Calculated properties

Sc2ZrAl6 (space group P6/mmm), Hf substituting for Zr, 1 in 6; HSE; density of states within about 0.4 eV of the Fermi energy: 0.296 states/eV per atom